Computed values

- perovskite calcium manganite [#62]: r2SCAN+U+rVV10 net magnetization 0.00 Bohr magnetons per atom
- NaBaBi [P-62m]: r2SCAN+rVV10 net magnetization 0.00 Bohr magnetons per atom
- BeMn2S4 [Fd-3m]: r2SCAN net magnetization 1.14 Bohr magnetons per atom
- MgTi2O4 [R3m]: r2SCAN net magnetization 0.00 Bohr magnetons per atom
- five-layered modulated Ni2MnGa martensite [#12]: r2SCAN net magnetization 1.15 Bohr magnetons per atom; vs experiment: Ni2MnGa (phase not stated): saturation moment per atom = 1.04 μB (ground-state moment)
- WTc2O6 [#136]: r2SCAN net magnetization 0.00 Bohr magnetons per atom
- BeMnF4 [#88]: r2SCAN net magnetization 0.00 Bohr magnetons per atom
- CsK4AuSn4 [#82]: r2SCAN net magnetization 0.00 Bohr magnetons per atom
- KAlH4 [I41/amd]: r2SCAN net magnetization 0.00 Bohr magnetons per atom
- Cs2FeScO4 [Pc]: r2SCAN+U net magnetization 0.00 Bohr magnetons per atom
- Sc2Ni3Al4Si6 [I4/mmm]: r2SCAN net magnetization 0.00 Bohr magnetons per atom
- SrPd3H [#99]: r2SCAN net magnetization 0.00 Bohr magnetons per atom
- HeFe2F6 [#225]: r2SCAN+U net magnetization 0.00 Bohr magnetons per atom
- Tm2SeS2 [C2]: r2SCAN (remark: 4f moments left out) net magnetization 0.00 Bohr magnetons per atom
- Cs2Ag2TiS4 [#132]: r2SCAN+rVV10 net magnetization 0.00 Bohr magnetons per atom
- TlAgOF2 [#62]: PBE net magnetization 0.00 Bohr magnetons per atom
- BiFeO3 [P41]: r2SCAN+U net magnetization 0.00 Bohr magnetons per atom; vs experiment: BiFeO3 (perovskite): saturation moment per atom = 0.01 μB (in a saturating field, 5 K, weak ferromagnetism of canted antiferromagnet, epitaxial film, SQUID magnetometry)
- CoVO(PO4) [#15]: r2SCAN+rVV10 net magnetization 0.12 Bohr magnetons per atom
- Ac2VTcO6 [#148]: r2SCAN net magnetization 0.00 Bohr magnetons per atom
- EuOBr [P4/nmm]: PBE net magnetization 2.00 Bohr magnetons per atom
- Mn4F15 [#5]: PBE+U (remark: the magnetic order is undecided) net magnetization 0.68 Bohr magnetons per atom
- MnNbF8 [Cmmm]: r2SCAN+U+rVV10 net magnetization 0.00 Bohr magnetons per atom
- Cu2AlBS4 [#82]: r2SCAN+rVV10 net magnetization 0.00 Bohr magnetons per atom
- AgS2 [Pnnm]: PBE net magnetization 0.00 Bohr magnetons per atom
- NaSiB3 [#166]: PBE net magnetization 0.00 Bohr magnetons per atom
- Cs2HfSe3 [#63]: r2SCAN net magnetization 0.00 Bohr magnetons per atom
- PO2Cl3 [Pc]: r2SCAN+D4 net magnetization 0.00 Bohr magnetons per atom
- Fe2NiSi6 [#65]: PBE net magnetization 0.00 Bohr magnetons per atom
- EuGeF6 [#166]: r2SCAN+rVV10 (remark: the magnetic order is undecided) net magnetization 0.88 Bohr magnetons per atom
- Lu(OH)2Cl [Pnma]: r2SCAN+D4 net magnetization 0.00 Bohr magnetons per atom
- ZnMn2O4F2 [#136]: PBE net magnetization 0.00 Bohr magnetons per atom
- sodium iron trifluoride [#63]: r2SCAN+rVV10 net magnetization 0.00 Bohr magnetons per atom